Relaxed structures from a DFT study of Zr on Mg's site in MgZn3Se4 (P-43m)

They can include metastable forms and reference structures, such as a clean host or a free molecule. Learned potentials proposed many of the starting structures, and made any amorphous part.

A periodic cell (Mg11Se48Zn36Zr, charge +1, atomic moments summing to 0.7 μB), relaxed in r2SCAN with forces of up to 0.14 eV/Å left:
96
Lattice="5.7376 11.4751 5.7376 5.7376 5.7376 -11.4751 -5.7376 11.4751 -5.7376" pbc="T T T"
Zr 0.006 17.212 -17.203
Zn 2.882 11.468 -14.328
Zn 0.039 14.291 -14.283
Se 1.474 15.753 -12.937
Mg -0.001 11.474 -11.459
Zn -2.859 14.347 -11.472
Zn 2.874 14.347 -11.468
Mg -0.004 17.209 -11.462
Zn 2.858 20.076 -11.469
Zn 2.831 8.666 -11.427
Se 4.269 10.038 -9.998
Se 1.468 12.951 -10.008
Se -1.474 15.745 -10.001
Se 4.266 15.753 -10.009
Se 1.462 18.68 -10.007
Se 4.266 21.474 -10.008
Zn 2.839 5.773 -8.57
Zn 0.001 8.609 -8.594
Zn 5.696 8.664 -8.556
Zn -2.832 11.511 -8.633
Zn 2.86 11.497 -8.596
Zn 0.005 14.348 -8.616
Zn 5.721 14.344 -8.617
Zn 2.861 17.209 -8.612
Zn 8.57 17.182 -8.64
Zn 5.726 20.078 -8.602
Zn 2.865 22.935 -8.61
Se 4.271 7.208 -7.196
Se 1.474 10.008 -7.211
Se 7.206 10.019 -7.195
Se -1.457 12.946 -7.204
Se 4.269 12.951 -7.205
Se 1.469 15.74 -7.211
Se 7.197 15.746 -7.209
Se 4.264 18.677 -7.208
Se 9.997 18.736 -7.213
Se 1.464 21.478 -7.208
Se 7.198 21.487 -7.204
Se 4.263 24.402 -7.195
Zn 8.553 14.29 -5.775
Zn -2.819 14.404 -5.78
Mg 0.005 17.214 -5.755
Mg 0.015 5.736 -5.736
Zn -2.809 8.554 -5.696
Zn 2.86 8.61 -5.734
Mg 0.014 11.472 -5.741
Mg 5.721 11.476 -5.733
Zn 2.864 14.342 -5.742
Mg 5.727 17.214 -5.735
Zn 2.867 20.081 -5.748
Se 1.468 7.213 -4.27
Se -1.461 10.015 -4.264
Se 4.264 10.002 -4.269
Se 1.469 12.943 -4.275
Se 7.193 12.933 -4.261
Se -4.251 13.013 -4.252
Se 4.265 15.741 -4.271
Se -1.457 15.758 -4.269
Se 1.475 18.671 -4.28
Se 7.203 18.683 -4.266
Se 4.263 21.477 -4.26
Se 9.986 15.684 -4.245
Zn 0.045 2.928 -2.905
Zn 2.879 5.759 -2.877
Zn 0.009 8.608 -2.864
Zn 5.732 8.604 -2.872
Zn 2.863 11.47 -2.877
Zn 0.006 14.338 -2.88
Zn 5.725 14.344 -2.868
Zn 2.864 17.197 -2.87
Zn -0.039 20.029 -2.92
Zn -2.832 11.454 -2.834
Se 1.476 4.3 -1.469
Se -1.47 7.22 -1.471
Se 4.27 7.214 -1.468
Se 1.466 10.015 -1.471
Se 4.266 12.939 -1.473
Se -1.468 12.952 -1.468
Se 1.466 15.736 -1.47
Se 7.213 15.74 -1.473
Se -1.472 18.665 -1.472
Se 4.279 18.664 -1.472
Se 1.492 21.422 -1.486
Mg 0 5.764 0
Zn 2.857 8.607 -0.016
Mg 0 11.476 0.001
Mg 5.739 11.476 -0.008
Zn 2.872 14.341 -0.01
Mg 0.004 17.201 0.005
Se 1.47 7.22 1.47
Se 4.264 10.009 1.462
Se 1.469 12.95 1.47
Se 7.208 12.945 1.467
Se 4.27 15.75 1.462
Se 1.477 18.67 1.479
Zn 2.855 5.734 2.855

A periodic cell (Mg5Se24Zn18Zr, charge +2), relaxed in HSE06:
48
Lattice="-5.7376 -5.7376 5.7376 -5.7376 5.7376 5.7376 -5.7376 0 -11.4751" pbc="T T T"
Se -7.207 1.477 -7.185
Zn -8.531 -2.807 -5.8
Mg -5.738 0.006 -5.706
Zn -8.553 2.83 -5.649
Se -10.002 -4.258 -4.268
Se -7.207 -1.475 -4.265
Se -10.008 1.447 -4.275
Zn -2.937 -0.073 -2.938
Zn -8.596 -0.01 -2.862
Zn -5.738 2.849 -2.854
Zn -11.529 -2.805 -2.799
Zn -11.378 2.826 -2.816
Se -7.206 -4.263 -1.483
Se -9.993 -1.478 -1.47
Se -4.299 -1.458 -1.47
Se -12.916 1.473 -1.475
Se -7.214 1.466 -1.473
Se -10.011 4.288 -1.443
Zn -8.605 -2.89 -0.004
Mg -11.438 0.001 -0.001
Mg -5.774 0 -0.005
Zn -8.604 2.852 -0.003
Se -7.199 4.287 1.438
Se -10.003 -4.263 1.476
Se -12.912 -1.458 1.463
Se -7.217 -1.479 1.465
Se -1.471 -1.467 1.471
Se -9.995 1.466 1.466
Se -4.294 1.473 1.467
Zn -5.678 -2.805 2.791
Zn -11.47 2.848 2.847
Zn -5.829 2.827 2.809
Zn -14.273 -0.074 2.931
Zn -8.614 -0.01 2.855
Zn -2.924 0.081 2.922
Se -7.206 -4.259 4.261
Se -10.004 -1.473 4.26
Se -4.263 -1.461 4.26
Se -7.2 1.447 4.266
Zn -8.656 2.829 5.639
Zr -5.741 -5.726 5.739
Mg -11.473 0.006 5.703
Mg -5.736 -0.002 5.734
Zn -8.678 -2.806 5.792
Se -7.209 -1.46 7.208
Se -10.001 1.476 7.179
Zn -8.547 0.08 8.545
Se -10.007 -1.46 10.002

A periodic cell (Mg5Se24Zn18Zr, charge +1, net moment 1 μB), relaxed in HSE06 with forces of up to 0.11 eV/Å left:
48
Lattice="-5.7376 -5.7376 5.7376 -5.7376 5.7376 5.7376 -5.7376 0 -11.4751" pbc="T T T"
Se -7.184 1.458 -7.209
Zn -8.553 -2.818 -5.768
Mg -5.719 0.006 -5.728
Zn -8.564 2.825 -5.705
Se -9.983 -4.211 -4.261
Se -7.187 -1.451 -4.271
Se -10.003 1.447 -4.275
Zn -8.594 -0.003 -2.864
Zn -2.901 -0.034 -2.898
Zn -5.739 2.865 -2.863
Zn -11.491 -2.819 -2.83
Zn -11.428 2.827 -2.837
Se -7.209 -4.261 -1.481
Se -9.999 -1.454 -1.459
Se -4.278 -1.464 -1.463
Se -12.935 1.459 -1.46
Se -7.204 1.473 -1.469
Se -10.008 4.278 -1.465
Zn -8.605 -2.871 -0.004
Mg -11.46 0.004 0.009
Mg -5.751 0.004 -0.013
Zr -0.003 0.003 0.001
Zn -8.604 2.864 -0.004
Se -10 -4.261 1.473
Se -12.932 -1.465 1.458
Se -7.21 -1.456 1.453
Se -10.005 1.473 1.463
Se -4.274 1.461 1.453
Se -7.202 4.277 1.459
Zn -5.716 -2.821 2.822
Zn -5.78 2.83 2.831
Zn -14.309 -0.034 2.891
Zn -8.615 -0.003 2.857
Zn -2.89 0.035 2.887
Zn -11.47 2.866 2.855
Se -7.226 -4.212 4.254
Se -10.023 -1.45 4.264
Se -4.263 -1.455 4.261
Se -7.205 1.448 4.267
Se -4.254 4.215 4.255
Mg -11.493 0.006 5.722
Mg -5.736 0 5.734
Zn -8.646 2.823 5.697
Zn -8.656 -2.818 5.758
Se -7.208 -1.455 7.207
Se -10.025 1.457 7.203
Se -7.223 4.21 7.219
Zn -8.583 0.032 8.582

A periodic cell (Mg5Se24Zn18Zr, net moment 2 μB), relaxed in HSE06:
48
Lattice="-5.7376 -5.7376 5.7376 -5.7376 5.7376 5.7376 -5.7376 0 -11.4751" pbc="T T T"
Se -10.02 -1.469 -7.191
Se -7.187 1.454 -7.221
Mg -5.725 0.001 -5.753
Zn -8.577 -2.841 -5.734
Zn -8.583 2.839 -5.744
Se -7.18 -1.444 -4.267
Se -10.007 1.462 -4.275
Se -9.949 -4.211 -4.215
Se -12.988 4.21 -4.222
Zn -14.321 -0.006 -2.89
Zn -8.603 0.003 -2.872
Zn -2.891 0.001 -2.898
Zn -11.468 -2.837 -2.849
Zn -11.472 2.838 -2.847
Se -7.191 -4.258 -1.452
Se -4.262 -1.467 -1.469
Se -10.006 -1.438 -1.452
Se -7.199 1.471 -1.473
Se -10.003 4.266 -1.47
Se -12.948 1.451 -1.449
Zn -8.605 -2.858 -0.004
Mg -11.479 0.003 0.019
Mg -5.732 0.003 -0.024
Zn -8.604 2.863 -0.003
Se -10.019 -4.258 1.446
Se -7.206 -1.438 1.445
Se -4.262 1.451 1.442
Se -12.947 -1.468 1.463
Se -10.01 1.471 1.466
Se -7.207 4.266 1.465
Zn -5.74 -2.835 2.841
Zn -5.737 2.838 2.839
Zn -11.479 -2.866 2.862
Zn -14.319 0 2.891
Zn -8.607 0.003 2.867
Zn -2.888 -0.008 2.883
Zn -11.468 2.871 2.868
Se -7.261 -4.21 4.206
Se -4.22 4.21 4.214
Se -10.031 -1.443 4.263
Se -7.202 1.463 4.269
Zr -5.736 -5.726 5.732
Zn -8.633 -2.841 5.726
Mg -11.486 0.002 5.749
Mg -5.737 0.008 5.735
Zn -8.626 2.84 5.737
Se -7.19 -1.469 7.185
Se -10.022 1.455 7.215

A periodic cell (Mg5Se24Zn18Zr, charge -2, net moment 2 μB), relaxed in HSE06:
48
Lattice="-5.7376 -5.7376 5.7376 -5.7376 5.7376 5.7376 -5.7376 0 -11.4751" pbc="T T T"
Se -7.292 -1.54 -9.779
Se -7.158 1.423 -7.18
Zn -8.692 -2.919 -5.77
Mg -5.682 0.007 -5.675
Zn -8.52 2.817 -5.692
Se -10.126 -4.381 -4.372
Se -12.941 -1.458 -4.264
Se -7.253 -1.509 -4.344
Se -10.024 1.45 -4.282
Zn -11.495 -2.92 -2.915
Zn -8.61 -0.045 -2.902
Zn -5.683 2.8 -2.911
Zn -11.457 2.827 -2.803
Zn -2.326 -0.458 -2.345
Se -7.269 -4.299 -1.502
Se -15.51 -1.536 -1.511
Se -10.03 -1.502 -1.515
Se -4.459 -1.493 -1.528
Se -7.21 1.415 -1.517
Se -10.016 4.255 -1.453
Se -12.945 1.435 -1.435
Zn -8.616 2.794 -0.051
Zn -8.686 -2.93 0.013
Mg -11.492 -0.067 -0.021
Mg -5.692 0.049 0.02
Se -7.216 4.239 1.283
Se -7.221 -1.47 1.368
Se -10.041 1.414 1.426
Se -9.95 -4.334 1.518
Se -12.929 -1.479 1.508
Se -4.345 1.526 1.528
Zn -5.684 -2.853 2.756
Zn -8.649 -0.108 2.822
Zn -14.406 -0.009 2.829
Zn -11.549 2.809 2.81
Zn -2.952 0.094 2.872
Zn -6.212 3.422 3.408
Se -7.281 -4.011 4.203
Se -7.252 1.298 4.225
Se -10.086 -1.459 4.279
Se -4.292 -1.453 4.264
Zn -8.068 3.433 5.226
Zr -6.006 5.496 5.487
Mg -5.763 -0.021 5.725
Zn -8.714 -2.849 5.82
Mg -11.467 0.078 5.761
Se -9.965 1.526 7.137
Zn -8.627 0.082 8.522

A periodic cell (Mg5Se24Zn18Zr, charge -4), relaxed in HSE06:
48
Lattice="-5.7376 -5.7376 5.7376 -5.7376 5.7376 5.7376 -5.7376 0 -11.4751" pbc="T T T"
Se -7.162 1.419 -7.154
Zn -8.735 -2.893 -5.794
Mg -5.724 -0.019 -5.627
Zn -8.445 2.735 -5.551
Se -10.185 -4.348 -4.388
Se -7.325 -1.516 -4.303
Se -10.092 1.434 -4.303
Se -12.961 -1.369 -4.186
Se -4.199 1.338 -4.187
Zn -11.465 3.058 -2.989
Zn -11.501 -2.902 -2.908
Zn -8.731 -0.096 -2.878
Zn -5.802 -2.9 -2.849
Zn -5.638 2.618 -2.714
Se -4.393 -1.467 -1.576
Se -12.91 1.727 -1.605
Se -7.328 -4.274 -1.47
Se -7.293 1.259 -1.454
Se -10.066 4.32 -1.491
Se -10.198 -1.446 -1.419
Se -14.645 -0.847 -0.767
Mg -12.011 -0.102 -0.076
Zn -8.837 2.67 -0.125
Zn -8.784 -2.915 0.028
Mg -5.672 -0.061 0.048
Se -7.259 3.955 1.083
Se -10.307 1.309 1.348
Se -7.301 -1.495 1.394
Se -1.549 -1.382 1.477
Se -4.362 1.547 1.575
Se -12.851 -1.629 1.793
Zn -5.781 -2.86 2.828
Zn -8.846 -0.145 2.772
Zn -14.415 0.024 2.807
Zn -2.905 0.088 2.853
Zn -7.528 5.172 3.141
Zn -5.578 3.344 3.343
Se -7.383 1.204 4.084
Se -4.317 -1.4 4.239
Se -7.259 -4.004 4.353
Se -10.102 -1.528 4.363
Zn -7.829 3.443 4.906
Zr -5.79 5.326 5.174
Mg -5.881 0.025 5.641
Mg -11.591 -0.012 5.798
Zn -8.658 -2.808 5.905
Se -10.097 1.539 7.126
Zn -8.698 0.191 8.518

A periodic cell (Mg5Se24Zn18Zr, charge -3, net moment 1 μB), relaxed in HSE06 with forces of up to 0.15 eV/Å left:
48
Lattice="-5.7376 -5.7376 5.7376 -5.7376 5.7376 5.7376 -5.7376 0 -11.4751" pbc="T T T"
Zn -8.427 0.098 -8.714
Se -7.196 1.494 -7.092
Se -10.083 4.231 -7.107
Zn -9.427 -3.551 -6.532
Mg -11.433 -0.017 -5.673
Mg -5.747 -0.009 -5.683
Zn -8.633 2.839 -5.701
Zr -11.112 -5.303 -5.372
Se -12.839 4.253 -4.317
Se -7.176 -1.452 -4.249
Se -9.935 1.42 -4.205
Se -9.63 -3.986 -3.835
Zn -12.314 -3.543 -3.716
Zn -2.849 0.039 -2.858
Zn -11.413 2.846 -2.895
Zn -5.77 -2.774 -2.84
Zn -8.515 -0.082 -2.775
Zn -14.471 0.139 -2.61
Se -10.016 -1.441 -1.46
Se -7.094 -4.272 -1.364
Se -4.219 -1.443 -1.421
Se -12.795 1.525 -1.428
Se -7.14 1.515 -1.428
Se -9.977 4.258 -1.406
Zn -8.608 -2.783 -0.072
Mg -11.388 0.016 0.012
Mg -5.697 0.025 0.021
Zn -8.578 2.866 0.042
Se -9.951 -4.249 1.435
Se -4.246 1.529 1.428
Se -12.884 -1.475 1.464
Se -7.202 -1.419 1.453
Se -9.994 1.519 1.534
Se -7.166 4.281 1.496
Zn -11.426 -2.874 2.842
Zn -5.751 -2.804 2.915
Zn -8.584 0.026 2.874
Zn -5.707 2.844 2.903
Zn -14.245 -0.066 2.951
Se -4.278 -1.259 4.134
Se -7.182 -4.281 4.248
Se -9.997 -1.447 4.249
Se -7.174 1.45 4.301
Zn -8.506 -2.832 5.718
Mg -11.389 -0.002 5.803
Zn -8.552 2.869 5.771
Se -7.377 -1.232 7.218
Se -10.009 1.539 7.241

A periodic cell (Mg5Se24Zn18Zr, charge -1, net moment 1 μB), relaxed in HSE06 with forces of up to 0.14 eV/Å left:
48
Lattice="-5.7376 -5.7376 5.7376 -5.7376 5.7376 5.7376 -5.7376 0 -11.4751" pbc="T T T"
Se -7.112 -1.388 -10.059
Zn -8.534 0.076 -8.673
Se -7.181 1.477 -7.155
Se -9.937 4.207 -7.25
Zn -9.399 -3.648 -6.638
Zr -11.215 -5.454 -5.797
Mg -11.402 0.009 -5.72
Zn -8.568 2.845 -5.685
Mg -5.818 -0.065 -5.64
Se -12.881 -1.471 -4.281
Se -7.296 -1.547 -4.287
Se -9.954 1.466 -4.239
Se -9.924 -4.213 -3.96
Zn -5.803 -2.773 -2.867
Zn -8.51 -0.04 -2.866
Zn -2.939 -0.011 -2.881
Zn -11.41 2.921 -2.906
Zn -14.27 0.034 -2.846
Zn -11.476 -2.802 -2.738
Se -12.795 1.488 -1.529
Se -7.157 -4.246 -1.381
Se -4.269 -1.458 -1.428
Se -9.996 -1.384 -1.381
Se -7.189 1.497 -1.427
Se -10.013 4.258 -1.365
Zn -8.611 -2.843 0.022
Mg -5.733 0.014 0.017
Mg -11.477 0.072 0.068
Zn -8.604 2.854 0.061
Se -4.248 1.513 1.418
Se -10.039 -4.259 1.457
Se -12.945 -1.427 1.51
Se -7.195 -1.448 1.477
Se -7.186 4.282 1.503
Se -10.009 1.502 1.551
Zn -11.474 -2.858 2.885
Zn -5.666 -2.845 2.903
Zn -8.58 0.016 2.881
Zn -5.733 2.825 2.878
Zn -14.308 -0.035 3.043
Se -7.287 -4.217 4.189
Se -4.234 -1.302 4.17
Se -10.012 -1.428 4.277
Se -7.178 1.461 4.309
Zn -8.599 -2.8 5.735
Zn -8.551 2.912 5.746
Mg -11.443 0.02 5.791
Se -9.944 1.492 7.19

A periodic cell (Mg5Se24Zn18Zr, charge +2), relaxed in DD-RSH-CAM with forces of up to 0.16 eV/Å left:
48
Lattice="-5.7376 -5.7376 5.7376 -5.7376 5.7376 5.7376 -5.7376 0 -11.4751" pbc="T T T"
Se -7.198 1.467 -7.182
Zn -8.532 -2.81 -5.796
Mg -5.739 0.007 -5.706
Zn -8.553 2.83 -5.653
Se -10.014 -4.273 -4.281
Se -7.199 -1.467 -4.27
Se -10.017 1.442 -4.284
Zn -2.935 -0.067 -2.938
Zn -8.597 -0.006 -2.864
Zn -5.741 2.851 -2.856
Zn -11.525 -2.809 -2.801
Zn -11.382 2.824 -2.816
Se -7.198 -4.267 -1.474
Se -9.999 -1.469 -1.463
Se -4.302 -1.448 -1.46
Se -12.913 1.461 -1.465
Se -7.208 1.461 -1.466
Se -10.021 4.297 -1.438
Zn -8.605 -2.887 -0.004
Mg -11.437 0.001 0.001
Mg -5.775 0.001 -0.007
Zn -8.604 2.856 -0.003
Se -7.19 4.296 1.433
Se -10.012 -4.267 1.468
Se -7.211 -1.47 1.458
Se -1.459 -1.457 1.459
Se -12.908 -1.449 1.454
Se -10.001 1.461 1.459
Se -4.297 1.461 1.457
Zn -5.681 -2.808 2.792
Zn -5.824 2.825 2.809
Zn -11.468 2.85 2.849
Zn -14.275 -0.068 2.931
Zn -8.613 -0.006 2.856
Zn -2.924 0.077 2.922
Se -7.194 -4.273 4.273
Se -10.013 -1.465 4.265
Se -4.272 -1.459 4.27
Se -7.19 1.442 4.275
Zn -8.656 2.828 5.643
Zr -5.74 -5.725 5.739
Mg -11.473 0.007 5.703
Mg -5.736 -0.004 5.734
Zn -8.678 -2.809 5.787
Se -7.199 -1.46 7.198
Se -10.009 1.467 7.176
Zn -8.547 0.076 8.545
Se -10.017 -1.45 10.013

A periodic cell (Mg5Se24Zn18Zr, charge +1, net moment 1 μB), relaxed in DD-RSH-CAM:
48
Lattice="-5.7376 -5.7376 5.7376 -5.7376 5.7376 5.7376 -5.7376 0 -11.4751" pbc="T T T"
Se -7.175 1.453 -7.205
Se -9.987 4.216 -7.223
Zn -8.552 -2.821 -5.769
Mg -5.719 0.001 -5.731
Zn -8.558 2.829 -5.708
Se -9.982 -4.213 -4.261
Se -7.185 -1.446 -4.275
Se -10.005 1.447 -4.282
Zn -8.597 -0.002 -2.863
Zn -2.909 -0.029 -2.9
Zn -5.738 2.866 -2.861
Zn -11.49 -2.817 -2.831
Zn -11.425 2.83 -2.836
Se -7.2 -4.265 -1.471
Se -4.282 -1.461 -1.464
Se -10.004 -1.45 -1.453
Se -12.927 1.452 -1.455
Se -7.199 1.466 -1.463
Se -10.007 4.282 -1.465
Zn -8.605 -2.87 -0.004
Mg -11.461 0 0.011
Mg -5.748 0 -0.015
Zr -0.003 0 0.002
Zn -8.604 2.866 -0.004
Se -7.204 -1.452 1.447
Se -4.283 1.456 1.449
Se -10.011 -4.265 1.463
Se -12.928 -1.461 1.458
Se -10.01 1.468 1.457
Se -7.204 4.284 1.459
Zn -5.716 -2.822 2.82
Zn -5.782 2.835 2.831
Zn -14.302 -0.031 2.894
Zn -8.613 -0.002 2.855
Zn -2.896 0.037 2.893
Zn -11.471 2.866 2.854
Se -7.225 -4.213 4.253
Se -4.269 -1.454 4.266
Se -10.025 -1.445 4.267
Se -7.204 1.448 4.274
Mg -11.493 0 5.724
Mg -5.736 0 5.734
Zn -8.652 2.827 5.7
Zn -8.657 -2.821 5.757
Se -7.204 -1.453 7.2
Se -10.032 1.448 7.198
Se -7.226 4.211 7.223
Zn -8.576 0.034 8.577

A periodic cell (Mg5Se24Zn18Zr, net moment 2 μB), relaxed in DD-RSH-CAM:
48
Lattice="-5.7376 -5.7376 5.7376 -5.7376 5.7376 5.7376 -5.7376 0 -11.4751" pbc="T T T"
Se -10.027 -1.464 -7.183
Se -7.179 1.446 -7.216
Mg -5.724 0 -5.753
Zn -8.573 -2.837 -5.734
Zn -8.578 2.835 -5.742
Se -7.172 -1.437 -4.272
Se -10.013 1.456 -4.281
Se -9.943 -4.206 -4.209
Se -12.995 4.203 -4.215
Zn -14.316 -0.004 -2.894
Zn -8.603 0.005 -2.872
Zn -2.895 0.002 -2.902
Zn -11.468 -2.833 -2.845
Zn -11.471 2.835 -2.843
Se -4.269 -1.462 -1.464
Se -7.194 1.465 -1.467
Se -10.008 4.271 -1.463
Se -7.183 -4.263 -1.445
Se -10.011 -1.43 -1.443
Se -12.942 1.444 -1.441
Zn -8.605 -2.858 -0.004
Mg -11.479 0.003 0.021
Mg -5.733 0.003 -0.026
Zn -8.604 2.862 -0.003
Se -10.027 -4.263 1.438
Se -7.201 -1.431 1.437
Se -4.267 1.443 1.434
Se -12.941 -1.462 1.458
Se -10.015 1.465 1.461
Se -7.202 4.271 1.458
Zn -5.74 -2.831 2.837
Zn -5.738 2.834 2.835
Zn -11.479 -2.866 2.862
Zn -14.315 0.001 2.895
Zn -8.607 0.005 2.866
Zn -2.892 -0.005 2.887
Zn -11.468 2.871 2.868
Se -7.266 -4.204 4.2
Se -4.213 4.203 4.208
Se -10.039 -1.435 4.267
Se -7.196 1.457 4.274
Zr -5.736 -5.727 5.733
Zn -8.636 -2.837 5.726
Mg -11.487 0.001 5.749
Mg -5.737 0.009 5.735
Zn -8.63 2.836 5.735
Se -7.183 -1.465 7.177
Se -10.03 1.447 7.211

A periodic cell (Mg5Se24Zn18Zr, charge -1, net moment 1 μB), relaxed in DD-RSH-CAM with forces of up to 0.25 eV/Å left:
48
Lattice="-5.7376 -5.7376 5.7376 -5.7376 5.7376 5.7376 -5.7376 0 -11.4751" pbc="T T T"
Se -7.113 -1.388 -10.063
Zn -8.531 0.082 -8.672
Se -9.936 4.195 -7.254
Se -7.167 1.471 -7.15
Zn -9.37 -3.62 -6.618
Zr -11.219 -5.459 -5.803
Mg -11.404 0.013 -5.714
Zn -8.565 2.838 -5.685
Mg -5.824 -0.071 -5.639
Se -7.312 -1.561 -4.316
Se -12.879 -1.462 -4.286
Se -9.96 1.46 -4.239
Se -9.913 -4.202 -3.969
Zn -5.812 -2.772 -2.875
Zn -8.509 -0.046 -2.872
Zn -2.948 -0.014 -2.887
Zn -11.409 2.924 -2.904
Zn -14.269 0.04 -2.837
Zn -11.472 -2.794 -2.739
Se -12.776 1.484 -1.514
Se -7.149 -4.25 -1.376
Se -4.281 -1.457 -1.424
Se -9.999 -1.375 -1.374
Se -7.186 1.489 -1.424
Se -10.017 4.268 -1.358
Zn -8.61 -2.843 0.022
Mg -5.735 0.013 0.016
Mg -11.472 0.071 0.075
Zn -8.605 2.853 0.062
Se -10.049 -4.265 1.446
Se -4.253 1.505 1.41
Se -12.941 -1.422 1.502
Se -7.185 -1.447 1.474
Se -7.179 4.287 1.497
Se -10.014 1.498 1.55
Zn -11.475 -2.858 2.884
Zn -5.663 -2.844 2.911
Zn -8.579 0.015 2.881
Zn -5.736 2.816 2.876
Zn -14.302 -0.031 3.043
Se -7.298 -4.219 4.185
Se -4.238 -1.284 4.184
Se -10.022 -1.421 4.28
Se -7.176 1.452 4.317
Zn -8.603 -2.796 5.734
Zn -8.556 2.908 5.745
Mg -11.443 0.021 5.792
Se -9.95 1.485 7.188

A periodic cell (Mg5Se24Zn18Zr, charge -2, net moment 2 μB), relaxed in DD-RSH-CAM:
48
Lattice="-5.7376 -5.7376 5.7376 -5.7376 5.7376 5.7376 -5.7376 0 -11.4751" pbc="T T T"
Se -7.291 -1.521 -9.782
Se -7.144 1.412 -7.168
Zn -8.683 -2.921 -5.772
Mg -5.675 0 -5.674
Zn -8.523 2.817 -5.701
Se -10.118 -4.38 -4.369
Se -7.247 -1.5 -4.35
Se -12.93 -1.457 -4.267
Se -10.028 1.445 -4.284
Se -4.202 1.372 -4.208
Zn -11.493 -2.921 -2.911
Zn -8.614 -0.052 -2.897
Zn -5.678 2.787 -2.903
Zn -11.467 2.824 -2.807
Zn -2.355 -0.439 -2.371
Se -7.263 -4.304 -1.502
Se -15.512 -1.519 -1.511
Se -10.038 -1.505 -1.496
Se -4.472 -1.482 -1.517
Se -7.215 1.412 -1.512
Se -10.024 4.257 -1.455
Se -12.938 1.418 -1.429
Zn -8.68 -2.943 0.021
Mg -11.495 -0.071 -0.014
Mg -5.699 0.061 0.022
Zn -8.616 2.802 -0.05
Se -7.204 4.254 1.272
Se -7.219 -1.46 1.357
Se -10.041 1.413 1.425
Se -12.918 -1.488 1.503
Se -4.368 1.539 1.536
Zn -5.684 -2.842 2.747
Zn -8.648 -0.11 2.824
Zn -14.401 -0.016 2.83
Zn -11.55 2.812 2.809
Zn -2.961 0.102 2.882
Zn -6.196 3.395 3.382
Se -7.273 -4.01 4.21
Se -7.245 1.285 4.233
Se -10.097 -1.451 4.282
Se -4.297 -1.454 4.274
Zn -8.098 3.404 5.249
Zr -5.999 5.504 5.49
Mg -5.76 -0.028 5.727
Zn -8.719 -2.84 5.817
Mg -11.464 0.088 5.752
Se -9.956 1.545 7.105
Zn -8.626 0.091 8.507

A periodic cell (Mg5Se24Zn18Zr, charge -4), relaxed in DD-RSH-CAM:
48
Lattice="-5.7376 -5.7376 5.7376 -5.7376 5.7376 5.7376 -5.7376 0 -11.4751" pbc="T T T"
Se -7.158 1.407 -7.144
Zn -8.728 -2.91 -5.799
Mg -5.719 -0.024 -5.622
Zn -8.452 2.731 -5.55
Se -10.196 -4.35 -4.386
Se -7.321 -1.515 -4.309
Se -10.101 1.421 -4.308
Se -12.965 -1.365 -4.189
Se -4.18 1.304 -4.177
Zn -11.458 3.062 -2.999
Zn -11.513 -2.9 -2.902
Zn -8.741 -0.105 -2.873
Zn -5.8 -2.893 -2.849
Zn -5.619 2.595 -2.698
Se -4.397 -1.44 -1.574
Se -12.902 1.721 -1.62
Se -7.322 -4.279 -1.475
Se -10.066 4.327 -1.486
Se -10.208 -1.45 -1.399
Se -7.297 1.249 -1.446
Se -14.621 -0.837 -0.757
Mg -12.025 -0.106 -0.076
Zn -8.835 2.673 -0.116
Zn -8.782 -2.929 0.03
Mg -5.678 -0.054 0.054
Se -7.251 3.972 1.093
Se -10.317 1.306 1.34
Se -7.301 -1.488 1.381
Se -1.545 -1.369 1.47
Se -4.368 1.546 1.578
Se -12.829 -1.651 1.797
Zn -5.773 -2.852 2.808
Zn -8.846 -0.138 2.764
Zn -14.406 0.013 2.79
Zn -2.912 0.083 2.862
Zn -7.558 5.209 3.148
Zn -5.574 3.34 3.34
Se -7.375 1.21 4.083
Se -4.325 -1.404 4.25
Se -7.237 -4.004 4.355
Se -10.106 -1.513 4.365
Zn -7.857 3.437 4.938
Zr -5.769 5.323 5.177
Mg -5.888 0.021 5.638
Mg -11.589 -0.005 5.796
Zn -8.663 -2.806 5.9
Se -10.086 1.57 7.074
Zn -8.724 0.196 8.504

A periodic cell (Mg5Se24Zn18Zr, charge -3, net moment 1 μB), relaxed in DD-RSH-CAM:
48
Lattice="-5.7376 -5.7376 5.7376 -5.7376 5.7376 5.7376 -5.7376 0 -11.4751" pbc="T T T"
Zn -8.408 0.116 -8.724
Se -7.175 1.497 -7.077
Se -10.095 4.23 -7.102
Zn -9.383 -3.497 -6.484
Mg -11.432 0.005 -5.668
Mg -5.751 -0.017 -5.68
Zn -8.629 2.846 -5.7
Zr -11.127 -5.271 -5.389
Se -7.194 -1.473 -4.288
Se -12.838 4.253 -4.33
Se -9.934 1.423 -4.205
Se -9.627 -3.986 -3.835
Zn -12.265 -3.491 -3.671
Zn -5.782 -2.788 -2.861
Zn -2.864 0.021 -2.873
Zn -11.414 2.852 -2.892
Zn -8.532 -0.107 -2.794
Zn -14.484 0.156 -2.588
Se -10.05 -1.463 -1.474
Se -4.243 -1.448 -1.428
Se -12.779 1.528 -1.406
Se -7.148 1.487 -1.437
Se -9.981 4.268 -1.405
Zn -8.621 -2.792 -0.078
Mg -11.38 0.009 0.008
Mg -5.701 0.023 0.021
Zn -8.58 2.858 0.031
Se -9.967 -4.26 1.43
Se -7.2 -1.427 1.441
Se -4.252 1.521 1.416
Se -12.876 -1.466 1.461
Se -9.993 1.504 1.526
Se -7.163 4.275 1.483
Zn -11.429 -2.88 2.849
Zn -5.743 -2.807 2.929
Zn -8.587 0.013 2.876
Zn -5.709 2.832 2.897
Zn -14.221 -0.062 2.972
Se -4.279 -1.226 4.14
Se -7.198 -4.293 4.227
Se -9.997 -1.457 4.267
Se -7.18 1.444 4.297
Se -12.819 1.46 4.385
Zn -8.482 -2.842 5.734
Mg -11.381 -0.007 5.808
Zn -8.56 2.861 5.763
Se -7.37 -1.199 7.225
Se -10.017 1.536 7.237
